Relaxed structures from a DFT study of In on Ge's site at the perfect screw dislocation in Ge (Fd-3m)

They can include metastable forms and reference structures, such as a clean host or a free molecule. Learned potentials proposed many of the starting structures, and made any amorphous part.

The defect in the dipole's cell (Ge575In, charge +1), relaxed in r2SCAN:
576
Lattice="21.2816 -19.7002 2.0054 20.7081 19.7002 -2.014 0 0 16.0607" pbc="T T T"
Ge 30.172 10.253 -1
Ge 27.837 9.478 -0.773
Ge 13.864 6.905 -0.66
Ge 13.869 9.365 -0.726
Ge 25.522 6.193 -0.562
Ge 16.186 10.206 -0.586
Ge 23.173 10.285 -0.568
Ge 16.186 12.67 -0.552
Ge 25.486 13.59 -0.607
Ge 18.551 6.14 -0.49
Ge 20.866 6.982 -0.479
Ge 20.855 9.444 -0.525
Ge 23.165 12.748 -0.516
Ge 18.499 13.51 -0.475
Ge 18.585 3.679 -0.342
Ge 18.476 15.971 -0.337
Ge 20.782 16.824 -0.314
Ge 20.718 19.281 -0.055
Ge 14.189 -0.472 0.048
Ge 16.447 0.379 -0.033
Ge 40.81 0.405 0
Ge 5.838 0.472 0.086
Ge 30.084 0.55 0.273
Ge 25.754 -3.664 0.411
Ge 14.115 -2.938 0.375
Ge 5.716 2.92 0.374
Ge 36.148 3.649 0.388
Ge 28.072 -2.819 0.552
In 33.732 2.744 0.641
Ge 8.047 3.672 0.631
Ge 11.826 -6.296 0.749
Ge 11.835 -3.874 0.668
Ge 8.045 6.15 0.734
Ge 30.459 -6.974 0.87
Ge 31.353 6.962 0.891
Ge 10.358 9.42 1.011
Ge 31.357 9.426 0.954
Ge 9.471 -6.985 1.087
Ge 10.358 6.953 1.091
Ge 32.774 -6.171 1.227
Ge 28.997 6.274 1.219
Ge 12.694 10.193 1.236
Ge 32.774 -3.69 1.322
Ge 28.989 3.852 1.297
Ge 26.676 10.289 1.286
Ge 26.673 12.758 1.348
Ge 7.063 -2.773 1.44
Ge 12.751 2.801 1.403
Ge 15.048 6.109 1.396
Ge 17.36 9.404 1.439
Ge 24.348 9.471 1.421
Ge 15.011 13.478 1.445
Ge 15.069 3.644 1.55
Ge 22.04 6.168 1.536
Ge 17.368 6.942 1.491
Ge 24.356 7.01 1.456
Ge 19.676 10.244 1.482
Ge 19.667 12.705 1.527
Ge 21.981 13.546 1.516
Ge 4.749 -3.641 1.563
Ge 35.111 -2.947 1.589
Ge 26.708 2.917 1.586
Ge 10.753 -0.565 1.675
Ge 19.759 2.857 1.701
Ge 22.064 3.706 1.678
Ge 21.95 16.005 1.663
Ge 34.973 -0.49 1.845
Ge 26.64 0.454 1.912
Ge 17.54 -0.452 2.035
Ge 24.381 -0.398 1.994
Ge 2.292 0.44 1.987
Ge 12.97 0.371 1.963
Ge 19.842 0.401 1.983
Ge 37.291 0.384 1.974
Ge 6.973 -0.339 2.116
Ge 20.045 -16.838 2.275
Ge 22.349 -15.985 2.295
Ge 22.241 -3.696 2.303
Ge 17.596 -2.912 2.279
Ge 24.545 -2.843 2.349
Ge 22.323 -13.525 2.435
Ge 19.963 -6.992 2.441
Ge 15.288 -3.754 2.384
Ge 37.293 2.839 2.357
Ge 4.546 3.741 2.387
Ge 17.671 -12.74 2.478
Ge 24.637 -12.684 2.512
Ge 17.664 -10.285 2.532
Ge 24.636 -10.224 2.546
Ge 19.977 -9.449 2.486
Ge 15.301 -6.215 2.525
Ge 22.275 -6.152 2.451
Ge 15.371 -13.599 2.576
Ge 26.957 -6.922 2.62
Ge 10.624 -2.891 2.614
Ge 12.984 -9.502 2.737
Ge 26.952 -9.38 2.687
Ge 12.988 -7.049 2.743
Ge 29.311 -3.651 2.689
Ge 29.293 -6.124 2.814
Ge 9.2 3.009 2.764
Ge 32.453 3.695 2.768
Ge 30.1 0.61 2.931
Ge 32.523 6.14 2.857
Ge 9.103 0.6 3.048
Ge 30.175 10.267 3.02
Ge 33.979 -7.052 3.233
Ge 8.298 -6.127 3.164
Ge 11.547 6.116 3.169
Ge 8.314 -3.653 3.284
Ge 31.62 -2.883 3.35
Ge 30.147 3.02 3.267
Ge 11.552 3.644 3.315
Ge 27.843 7.018 3.289
Ge 13.862 9.4 3.296
Ge 27.843 9.479 3.273
Ge 13.87 6.933 3.362
Ge 16.187 10.212 3.431
Ge 23.17 10.276 3.444
Ge 25.483 13.577 3.395
Ge 18.544 6.131 3.521
Ge 25.521 6.199 3.462
Ge 20.86 6.975 3.532
Ge 20.852 9.436 3.487
Ge 16.181 12.674 3.465
Ge 23.164 12.737 3.495
Ge 18.494 13.518 3.541
Ge 36.285 -3.762 3.593
Ge 3.545 -2.837 3.632
Ge 16.262 2.819 3.615
Ge 25.539 3.74 3.591
Ge 38.587 -2.907 3.691
Ge 23.235 2.892 3.707
Ge 18.573 3.668 3.668
Ge 18.47 15.981 3.683
Ge 20.776 16.827 3.705
Ge 38.531 -0.444 3.93
Ge 27.976 -0.339 3.866
Ge 3.379 -0.393 3.986
Ge 21.007 -0.422 4.02
Ge 16.309 0.37 3.989
Ge 23.29 0.436 3.99
Ge 33.963 0.393 3.994
Ge 40.835 0.405 3.987
Ge 20.692 19.282 3.988
Ge 13.988 -0.487 4.098
Ge 5.636 0.46 4.067
Ge 23.525 -16.807 4.277
Ge 18.89 -16.028 4.332
Ge 18.766 -3.73 4.304
Ge 21.072 -2.878 4.28
Ge 31.754 -0.558 4.297
Ge 18.792 -6.19 4.442
Ge 25.747 -3.641 4.422
Ge 14.112 -2.938 4.388
Ge 5.713 2.922 4.391
Ge 36.056 3.646 4.416
Ge 18.84 -13.564 4.464
Ge 25.809 -13.502 4.522
Ge 21.154 -12.719 4.454
Ge 21.147 -10.257 4.496
Ge 23.464 -9.416 4.538
Ge 16.477 -7.028 4.521
Ge 23.457 -6.953 4.484
Ge 28.061 -2.775 4.538
Ge 14.161 -12.795 4.626
Ge 16.48 -9.489 4.554
Ge 25.776 -6.109 4.582
Ge 11.779 -3.687 4.644
Ge 33.725 2.819 4.61
Ge 28.129 -12.685 4.697
Ge 14.164 -10.336 4.696
Ge 28.129 -10.229 4.71
Ge 11.782 -6.168 4.749
Ge 7.991 3.861 4.686
Ge 8 6.28 4.764
Ge 30.466 -6.984 4.89
Ge 31.344 6.988 4.908
Ge 30.457 -9.445 4.966
Ge 10.363 9.43 5.026
Ge 31.348 9.443 4.98
Ge 9.465 -6.966 5.111
Ge 10.354 6.969 5.1
Ge 32.819 -6.291 5.224
Ge 32.829 -3.869 5.298
Ge 29.034 6.16 5.255
Ge 12.691 10.213 5.279
Ge 26.657 10.314 5.299
Ge 7.074 -2.815 5.42
Ge 12.762 2.762 5.449
Ge 29.006 3.68 5.375
Ge 15.047 6.092 5.408
Ge 24.342 9.471 5.438
Ge 26.657 12.77 5.367
Ge 17.368 6.933 5.506
Ge 24.346 7.01 5.473
Ge 17.362 9.398 5.451
Ge 19.679 10.242 5.494
Ge 19.672 12.706 5.537
Ge 15.012 13.487 5.465
Ge 21.989 13.549 5.527
Ge 4.756 -3.662 5.564
Ge 35.108 -2.932 5.592
Ge 26.687 2.921 5.619
Ge 15.078 3.623 5.568
Ge 22.031 6.172 5.55
Ge 9.07 0.552 5.69
Ge 19.752 2.859 5.711
Ge 22.058 3.712 5.689
Ge 21.962 16.011 5.673
Ge 35.181 -0.463 5.911
Ge 26.833 0.472 5.895
Ge 17.538 -0.455 6
Ge 6.855 -0.388 5.98
Ge 24.515 -0.391 6.003
Ge 19.821 0.401 5.97
Ge 37.44 0.381 6.001
Ge 12.852 0.326 6.128
Ge 2.286 0.436 6.056
Ge 20.07 -16.841 6.297
Ge 22.369 -15.993 6.314
Ge 22.25 -3.689 6.323
Ge 17.588 -2.911 6.285
Ge 22.332 -13.533 6.45
Ge 15.283 -3.757 6.402
Ge 24.562 -2.838 6.374
Ge 37.273 2.826 6.357
Ge 4.547 3.741 6.404
Ge 17.659 -12.757 6.494
Ge 24.645 -12.69 6.527
Ge 17.653 -10.294 6.548
Ge 19.971 -9.455 6.504
Ge 19.963 -6.993 6.46
Ge 15.301 -6.217 6.532
Ge 22.279 -6.15 6.469
Ge 15.339 -13.593 6.601
Ge 24.636 -10.232 6.56
Ge 26.952 -6.951 6.628
Ge 9.201 2.876 6.631
Ge 12.978 -9.495 6.722
Ge 26.96 -9.416 6.695
Ge 12.98 -7.033 6.707
Ge 29.27 -3.66 6.673
Ge 32.507 3.641 6.734
Ge 29.274 -6.131 6.821
Ge 10.627 -3.02 6.777
Ge 32.52 6.118 6.841
Ge 31.719 -0.609 6.94
Ge 30.167 10.268 7.038
Ge 10.723 -0.61 7.062
Ge 8.278 -6.125 7.19
Ge 31.621 -3.02 7.222
Ge 11.527 6.11 7.176
Ge 33.973 -7.029 7.296
Ge 8.275 -3.655 7.333
Ge 11.511 3.636 7.296
Ge 27.831 7.034 7.258
Ge 13.869 9.363 7.302
Ge 27.834 9.485 7.261
Ge 30.193 2.88 7.386
Ge 13.864 6.904 7.369
Ge 16.187 10.202 7.441
Ge 25.487 13.59 7.423
Ge 18.552 6.139 7.54
Ge 25.518 6.196 7.472
Ge 20.855 9.445 7.505
Ge 23.173 10.286 7.461
Ge 16.188 12.664 7.473
Ge 23.165 12.748 7.515
Ge 36.277 -3.752 7.598
Ge 3.567 -2.841 7.636
Ge 16.279 2.828 7.642
Ge 25.523 3.738 7.62
Ge 20.866 6.983 7.551
Ge 18.5 13.509 7.553
Ge 38.581 -2.907 7.716
Ge 23.22 2.891 7.719
Ge 18.584 3.679 7.687
Ge 18.478 15.97 7.693
Ge 20.783 16.822 7.715
Ge 33.849 0.328 7.868
Ge 38.527 -0.452 8.003
Ge 3.519 -0.393 8.007
Ge 20.983 -0.422 8.01
Ge 27.851 -0.39 8.029
Ge 16.448 0.38 7.997
Ge 23.284 0.432 7.958
Ge 40.809 0.405 8.031
Ge 20.719 19.278 7.974
Ge 14.19 -0.471 8.078
Ge 5.837 0.472 8.114
Ge 23.525 -16.806 8.309
Ge 18.871 -16.021 8.325
Ge 18.758 -3.725 8.314
Ge 21.064 -2.878 8.291
Ge 30.067 0.553 8.317
Ge 25.752 -3.665 8.441
Ge 14.116 -2.936 8.405
Ge 5.72 2.92 8.404
Ge 36.071 3.622 8.429
Ge 18.842 -13.562 8.476
Ge 25.811 -13.501 8.547
Ge 21.156 -12.721 8.463
Ge 21.146 -10.261 8.509
Ge 16.467 -7.028 8.536
Ge 23.454 -6.962 8.5
Ge 18.783 -6.188 8.456
Ge 14.147 -12.776 8.647
Ge 16.474 -9.491 8.57
Ge 23.462 -9.421 8.551
Ge 25.773 -6.127 8.594
Ge 28.07 -2.818 8.585
Ge 33.757 2.759 8.569
Ge 14.147 -10.306 8.709
Ge 11.836 -3.873 8.699
Ge 8.05 3.671 8.661
Ge 28.123 -12.665 8.764
Ge 28.126 -10.212 8.756
Ge 11.827 -6.293 8.78
Ge 8.045 6.15 8.763
Ge 30.461 -6.971 8.899
Ge 31.351 6.973 8.917
Ge 30.462 -9.438 8.982
Ge 10.358 9.418 9.039
Ge 31.358 9.436 8.987
Ge 9.469 -6.975 9.123
Ge 10.359 6.952 9.121
Ge 32.775 -6.17 9.254
Ge 28.988 3.857 9.333
Ge 28.996 6.278 9.25
Ge 12.694 10.189 9.264
Ge 26.674 10.292 9.319
Ge 32.775 -3.691 9.354
Ge 12.751 2.801 9.433
Ge 15.048 6.109 9.426
Ge 26.672 12.761 9.38
Ge 7.063 -2.772 9.469
Ge 17.368 6.941 9.521
Ge 24.354 7.014 9.489
Ge 17.36 9.404 9.469
Ge 24.346 9.474 9.453
Ge 19.676 10.244 9.512
Ge 15.013 13.47 9.466
Ge 21.981 13.546 9.547
Ge 4.749 -3.642 9.594
Ge 35.107 -2.939 9.61
Ge 26.707 2.919 9.622
Ge 15.069 3.645 9.58
Ge 22.038 6.169 9.567
Ge 19.667 12.704 9.558
Ge 10.754 -0.565 9.706
Ge 19.755 2.857 9.731
Ge 22.058 3.707 9.709
Ge 21.949 16.004 9.694
Ge 34.98 -0.488 9.902
Ge 26.636 0.454 9.947
Ge 24.378 -0.4 10.026
Ge 2.292 0.438 10.016
Ge 12.971 0.372 9.994
Ge 19.843 0.401 10.013
Ge 37.299 0.374 10.014
Ge 17.541 -0.451 10.065
Ge 6.972 -0.338 10.145
Ge 20.038 -16.839 10.306
Ge 22.345 -15.985 10.326
Ge 22.238 -3.7 10.334
Ge 17.597 -2.911 10.309
Ge 15.288 -3.753 10.414
Ge 24.543 -2.847 10.379
Ge 37.256 2.824 10.392
Ge 4.549 3.74 10.415
Ge 22.322 -13.526 10.466
Ge 17.656 -12.767 10.508
Ge 24.636 -12.686 10.542
Ge 19.968 -9.463 10.516
Ge 19.957 -7.001 10.471
Ge 22.271 -6.159 10.481
Ge 15.335 -13.607 10.605
Ge 17.65 -10.303 10.562
Ge 24.635 -10.226 10.576
Ge 15.303 -6.213 10.556
Ge 10.624 -2.891 10.646
Ge 26.951 -9.382 10.717
Ge 26.955 -6.925 10.65
Ge 29.307 -3.658 10.719
Ge 32.55 3.635 10.687
Ge 12.986 -9.498 10.768
Ge 12.989 -7.046 10.773
Ge 29.291 -6.13 10.844
Ge 9.201 3.009 10.795
Ge 32.544 6.108 10.846
Ge 30.101 0.588 10.961
Ge 30.172 10.276 11.046
Ge 9.102 0.599 11.078
Ge 8.295 -6.12 11.197
Ge 11.547 6.116 11.2
Ge 33.979 -7.058 11.259
Ge 8.312 -3.648 11.316
Ge 30.199 2.998 11.253
Ge 11.552 3.644 11.346
Ge 27.846 7.021 11.321
Ge 13.862 9.399 11.326
Ge 27.843 9.481 11.304
Ge 31.617 -2.903 11.381
Ge 13.87 6.932 11.392
Ge 25.481 13.579 11.427
Ge 25.521 6.201 11.492
Ge 20.85 9.437 11.518
Ge 16.187 10.212 11.461
Ge 23.168 10.278 11.476
Ge 16.179 12.674 11.493
Ge 23.162 12.739 11.527
Ge 36.287 -3.775 11.606
Ge 16.26 2.82 11.647
Ge 25.532 3.742 11.619
Ge 18.543 6.132 11.553
Ge 20.859 6.976 11.563
Ge 18.493 13.516 11.572
Ge 38.587 -2.913 11.72
Ge 3.544 -2.837 11.662
Ge 23.229 2.891 11.736
Ge 18.571 3.669 11.7
Ge 18.469 15.978 11.713
Ge 20.774 16.827 11.736
Ge 27.973 -0.347 11.899
Ge 38.537 -0.452 11.968
Ge 3.378 -0.393 12.015
Ge 16.309 0.371 12.02
Ge 23.29 0.437 12.022
Ge 33.964 0.36 12.037
Ge 40.838 0.401 12.016
Ge 20.694 19.282 12.019
Ge 13.988 -0.487 12.128
Ge 21.006 -0.422 12.051
Ge 5.636 0.459 12.097
Ge 23.528 -16.808 12.303
Ge 18.862 -16.029 12.349
Ge 18.766 -3.73 12.333
Ge 21.073 -2.879 12.31
Ge 31.749 -0.587 12.33
Ge 14.112 -2.937 12.418
Ge 5.712 2.922 12.421
Ge 18.834 -13.567 12.497
Ge 21.15 -12.722 12.484
Ge 21.144 -10.26 12.527
Ge 23.454 -6.957 12.514
Ge 18.792 -6.191 12.472
Ge 25.743 -3.646 12.452
Ge 36.064 3.637 12.466
Ge 25.809 -13.504 12.552
Ge 16.481 -9.491 12.586
Ge 23.462 -9.419 12.568
Ge 16.478 -7.029 12.55
Ge 25.772 -6.114 12.612
Ge 28.057 -2.785 12.569
Ge 33.74 2.792 12.601
Ge 14.166 -12.79 12.661
Ge 28.129 -12.688 12.726
Ge 14.165 -10.332 12.727
Ge 28.128 -10.232 12.74
Ge 11.779 -3.687 12.675
Ge 7.991 3.86 12.716
Ge 11.783 -6.168 12.781
Ge 8 6.279 12.795
Ge 30.463 -6.992 12.92
Ge 31.356 6.97 12.914
Ge 30.456 -9.451 12.995
Ge 31.352 9.433 12.99
Ge 9.464 -6.959 13.141
Ge 10.354 6.968 13.131
Ge 10.362 9.429 13.057
Ge 32.818 -6.307 13.253
Ge 32.829 -3.889 13.327
Ge 29.045 6.149 13.277
Ge 12.691 10.21 13.311
Ge 26.658 10.314 13.331
Ge 29.032 3.669 13.374
Ge 15.047 6.093 13.439
Ge 26.656 12.771 13.398
Ge 7.073 -2.814 13.452
Ge 12.762 2.762 13.481
Ge 17.366 6.935 13.537
Ge 24.347 7.011 13.504
Ge 17.36 9.401 13.483
Ge 24.342 9.472 13.469
Ge 19.678 10.242 13.526
Ge 15.012 13.482 13.497
Ge 4.754 -3.661 13.595
Ge 35.117 -2.97 13.606
Ge 26.698 2.92 13.631
Ge 15.078 3.623 13.6
Ge 22.032 6.172 13.581
Ge 19.671 12.705 13.569
Ge 21.987 13.55 13.559
Ge 9.069 0.551 13.721
Ge 19.751 2.859 13.742
Ge 22.056 3.712 13.719
Ge 21.96 16.012 13.704
Ge 35.198 -0.52 13.933
Ge 26.837 0.472 13.927
Ge 17.537 -0.455 14.031
Ge 6.854 -0.387 14.011
Ge 24.517 -0.39 14.034
Ge 19.82 0.402 14.001
Ge 37.441 0.378 14.032
Ge 2.287 0.436 14.086
Ge 12.852 0.326 14.158
Ge 20.065 -16.843 14.309
Ge 22.364 -15.995 14.331
Ge 17.588 -2.912 14.315
Ge 15.282 -3.758 14.432
Ge 22.25 -3.689 14.353
Ge 24.562 -2.838 14.405
Ge 37.309 2.829 14.394
Ge 4.543 3.74 14.431
Ge 22.33 -13.535 14.478
Ge 17.658 -12.758 14.528
Ge 19.972 -9.455 14.534
Ge 19.964 -6.993 14.49
Ge 22.28 -6.15 14.499
Ge 15.339 -13.6 14.636
Ge 24.643 -12.694 14.556
Ge 17.655 -10.296 14.58
Ge 24.632 -10.237 14.59
Ge 15.302 -6.218 14.562
Ge 26.955 -9.426 14.725
Ge 12.98 -7.036 14.738
Ge 26.943 -6.964 14.658
Ge 29.255 -3.689 14.701
Ge 9.2 2.875 14.662
Ge 32.472 3.649 14.666
Ge 12.98 -9.498 14.754
Ge 10.626 -3.021 14.808
Ge 29.261 -6.152 14.852
Ge 32.516 6.107 14.858
Ge 31.712 -0.668 14.96
Ge 10.723 -0.611 15.093
Ge 8.277 -6.125 15.222
Ge 31.598 -3.064 15.246
Ge 11.527 6.11 15.207
Ge 33.973 -7.032 15.329
Ge 11.51 3.636 15.328
Ge 27.837 7.026 15.284
Ge 8.274 -3.655 15.364
Ge 30.193 2.877 15.396
Ge 36.277 -3.758 15.631
Ge 25.532 3.735 15.64
Ge 38.58 -2.908 15.746
Ge 3.565 -2.84 15.667
Ge 16.279 2.827 15.673
Ge 23.225 2.891 15.744
Ge 33.843 0.25 15.822
Ge 38.529 -0.453 16.034
Ge 3.519 -0.392 16.038
Ge 20.983 -0.421 16.04
Ge 23.285 0.433 15.987
Ge 27.863 -0.388 16.058
Ge 23.519 -16.806 16.333
Ge 18.894 -16.021 16.342
Ge 18.758 -3.725 16.345
Ge 21.064 -2.877 16.321
Ge 18.847 -13.561 16.508
Ge 21.158 -12.719 16.492
Ge 21.149 -10.259 16.54
Ge 23.455 -6.96 16.531
Ge 18.784 -6.187 16.487
Ge 25.81 -13.502 16.577
Ge 16.475 -9.491 16.602
Ge 23.464 -9.42 16.581
Ge 16.467 -7.029 16.567
Ge 25.774 -6.126 16.624
Ge 14.149 -12.787 16.685
Ge 14.149 -10.314 16.741
Ge 28.123 -12.666 16.794
Ge 28.125 -10.214 16.787
Ge 30.461 -9.44 17.014
